DFT results

## ZrRhSb(110) (F-43m)
r2SCAN+rVV10 results
ionisation energy: 4.15 eV

## Sr4GaSb(100) (Pnma)
r2SCAN+rVV10 results
electron work function: 2.16 eV

## CaAu (Pm-3m)
r²SCAN results
ρ: 8.40 g cm⁻³
E_hull (compound itself excluded from the hull): 38 meV per atom
cohesive energy (E_coh): 3.57 eV/atom
density of states at the Fermi level: 0.66 per eV per atom

## ScCrO3 (Pnma), (121) surface
r2SCAN+U+rVV10 results
semilocal electron affinity χ = E_vac − E_C: 3.30 eV
depth of the valence band maximum below the vacuum level in semilocal DFT: 6.19 eV